compound	symmetry	case	functional	remark	result
cubic CoFeNbSi	No. 216	-	rSCAN	-	magnetic moment per atom 0.50 Bohr magnetons per atom
orthorhombic ORuS	No. 31	-0.8% biaxial strain in the (001) plane	PBEsol	-	atomic volume 11.8 Å³ per atom
trigonal ordered Sc0.25Ga0.5Al0.25N	No. 156	-	PET-OMAD-S (machine-learned potential)	without LO-TO splitting	ω_max(Γ) 760 cm⁻¹
trigonal ordered Cd0.5Zn0.5Te	No. 156	+1.5% uniaxial strain along [11-20], other dimensions held	PBEsol	-	lowest zone-center optical phonon frequency (negative if imaginary) 33.31 cm⁻¹